triclinic PtSeBr2 (P-1) by r²SCAN+rVV10 => ⟨q_Bader⟩(Pt) 0.18 e, ⟨q_Bader⟩(Se) 0.30 e, ⟨q_Bader⟩(Br) -0.24 e
tetragonal MoTi2B2 (P4/mbm) by r2SCAN => reflectance at 450 nm 51 %, reflectance at 550 nm 48 %, reflectance at 633 nm 50 %, reflectance at 650 nm 52 %
orthorhombic In2Ag2Ba (Pnma) by r2SCAN => V_zz(Ba) -1.96 ×10²¹ V/m², asymmetry parameter of the electric field gradient at Ba 0.33, magnitude of e²qQ/h at the Ba site 11.2 MHz, highest pure quadrupole resonance frequency of barium 5.69 MHz
hexagonal Ra3RhC3N3 (P6_3/m) by r2SCAN => formation energy per atom -0.6 eV atom⁻¹
orthorhombic Cu3PtSr4 (Pmm2) by r2SCAN => absorption cross section per unit volume of a small sphere in water from 400 to 700 nm 30 μm²/μm³, absorption cross section per unit volume of a small sphere in water from 700 to 1350 nm 8.9 μm²/μm³
C38H32Cl4Si2 (P-1) by r²SCAN+rVV10 => nearest-neighbour bond length d(C–H) 1.08 angstrom, closest C–C contact distance 1.21 angstrom, nearest-neighbour bond length d(C–Cl) 1.74 angstrom, nearest-neighbour bond length d(Si–C) 1.83 angstrom
orthorhombic Mn (Cmcm) by r2SCAN => 3d-projected electron count per Mn site in the occupied bands 5.6, occupied Mn 3d band center relative to the Fermi level -3.36 eV
monoclinic U2CdK2Se6 (C2/m) by r²SCAN+rVV10 => nearest-neighbour bond length d(U–Se) 2.83 angstrom, nearest-neighbour bond length d(Cd–Se) 2.86 angstrom, nearest-neighbour bond length d(K–Se) 3.27 angstrom
hexagonal Ga3Ti2Hf3 (P6_3/mcm) by r2SCAN => formation energy per atom -0.6 eV atom⁻¹
orthorhombic Ga5Ba3 (Cmcm) by r2SCAN => imaginary dielectric function ε_2 (interband only) at 3 eV 14, imaginary dielectric function ε_2 (interband only) at 5 eV 5.5
La2Pd3AgSi4 (P-4m2) by r2SCAN => mean atomic volume 19 A^3/atom
rhombohedral ScPd3Cs2F12 (R-3m) by r2SCAN => electronic density of states at the Fermi level N(E_F) 0.014 per eV per atom
triclinic C18H20CuN2O4 (P-1) by r²SCAN+rVV10 => bulk modulus K 13 GPa
LaAgAuSi2 (I-4m2) by r2SCAN => absorption cross section per unit volume of a small sphere in water from 400 to 700 nm 14 μm²/μm³, absorption cross section per unit volume of a small sphere in water from 700 to 1350 nm 7.2 μm²/μm³
CaZn2AlSi (I-4m2) by r2SCAN => reflection dip wavelength λ_dip 410 nm, dip reflectivity R_dip 56 %
orthorhombic ZnZr2N (Cmcm) by r2SCAN => elastic modulus c44 79.3 GPa, elastic modulus c55 102 GPa, elastic modulus c66 78.3 GPa